Simulation summary

HfRhAs [P-62m] by HSE06 hybrid DFT (remark: doubtful: it includes the strain energy of another functional's geometry) → formation energy -1.16 eV/atom
TaRhAl₂ [P4/mmm] by PET-MAD-S 1.6 (machine-learned potential) → formation energy -0.69 eV/atom
TaW₄S₈Se₂ [Cm] by rVV10 → formation energy -0.86 eV/atom
Zr₃Mn₂Zn [P4/mmm] by r2SCAN-L (remark: doubtful: it includes the strain energy of another functional's geometry) → formation energy -0.12 eV/atom
BaPbI [R3̄m] by r2SCAN meta-GGA (remark: doubtful: it includes the strain energy of another functional's geometry) → formation energy -1.40 eV/atom
ordered Mg₀.₂₅Cd₀.₅Hg₀.₂₅Se [I4̄2m] by GGA-PBEsol → formation energy -0.64 eV/atom
LaTeSe₂O [P4/nmm] by SevenNet-0 (machine-learned potential) → formation energy -1.57 eV/atom
ScPt₂Zn [P6₃/mmc] by MS-B86bl (remark: doubtful: it includes the strain energy of another functional's geometry) → formation energy -0.92 eV/atom
ZrWMoN₂ [Cc] by PET-MAD-S 1.6 (machine-learned potential) → formation energy -0.75 eV/atom
V₂Sn₃Se₁₀ [C2/m] by PET-OMat-S (machine-learned potential) (remark: doubtful: it includes the strain energy of another functional's geometry) → formation energy -0.40 eV/atom
Ba2Pd6GaAl [R-3] by GGA-PBEsol → formation energy -0.59 eV/atom
Ti₃MnO₈ [Cm] by r2SCAN meta-GGA → formation energy -2.96 eV/atom
Nb₃VTe₈ [R3̄m] by r2SCAN+D3(BJ) (remark: not the ground state) → formation energy -0.49 eV/atom
Hf₄Ti₂PdSb [Pm] by HSE06 hybrid DFT → formation energy -0.30 eV/atom
RuNi₃Si₂ [Pmc2₁] by PET-OMat-S (machine-learned potential) → formation energy -0.53 eV/atom
CoRh₂S₄ [Fd3̄m] by SevenNet-0 (machine-learned potential) → formation energy -0.46 eV/atom